We ran DFT (PBE) on MnCo4Ni3 (space group P-4m2) (-2% uniaxial strain along [001]) and found that its average transverse strain is 0.801 %.
We ran DFT (PBE) on In3GaO6 (space group R3) (+2.4% uniaxial strain along [0001]) and found that its average transverse strain is -0.554 %.
We ran r2SCAN meta-GGA on RbKNb2O6 (space group P4/mmm) (+1.6% uniaxial strain along [001]) and found that its average transverse strain is -0.264 %.
We ran DFT (PBEsol) on β-tin Si (space group I41/amd) (+1.2% uniaxial strain along [110]) and found that its average transverse strain is -0.342 %.
When WSeS (space group P-3m1) (-1.2% uniaxial strain parallel to [1-100]) is calculated with PBE+D3(BJ), the average transverse strain is 0.200 %.
We ran DFT (PBE) on MgZnO2 (space group P3m1) (-1.5% uniaxial strain along [1-100]) and found that its average transverse strain is 0.526 %.
When CuNiCo3 (space group R3m) (+0.8% uniaxial strain parallel to [0001]) is calculated with DFT (PBEsol) (remark: doubtful), the average transverse strain is -0.175 %.
When NaNCO (space group R3m) (+1.6% uniaxial strain along [0001]) is calculated with DFT (PBE), the average transverse strain is -0.540 %.
We ran r2SCAN meta-GGA on Sn2CdMgO6 (space group R3) (+4.5% uniaxial strain parallel to [0001]) and found that its average transverse strain is -0.846 %.
We ran DFT (PBEsol) on Pb4AuRh (space group I422) (-0.8% uniaxial strain parallel to [110]) and found that its average transverse strain is 0.296 %.
We ran PBE+D3(BJ) on Ga3InTe4 (space group P3m1) (+2% uniaxial strain parallel to [1-100]) and found that its average transverse strain is -0.514 %.
We ran DFT (PBE) on NbZrC2 (space group R-3m) (+0.75% uniaxial strain parallel to [0001]) and found that its average transverse strain is -0.175 %.